Ni2Al3 (space group P-3m1), bound I–vacancy pair, with the vacancy on the Ni site,, I coordination: 4 Ni + 5 Al, one Al atom shifted from Al site to Ni site
functional: r2SCAN meta-GGA
remark: not checked against measurements; the lowest interstitial has a host atom off its site, which may take a high barrier to reach; in the undisturbed crystal it would dissolve less, bind to vacancies much more strongly and perhaps move faster
vacancy trapping energy of interstitial iodine neglecting zero-point energy (positive when trapping is favorable): 1.34 eV
interstitial I–vacancy binding energy including zero-point energy (positive = attractive): 1.34 eV

CoSi (space group P213), I trapped at a vacancy of Si, I next to 7 Co and 6 Si
functional: r2SCAN meta-GGA
remark: not checked against measurements; the small cell strains the interstitial, raising its energy
vacancy trapping energy of interstitial iodine neglecting zero-point energy (positive when trapping is favorable): 8.62 eV
interstitial I–vacancy binding energy including zero-point energy (positive = attractive): 8.62 eV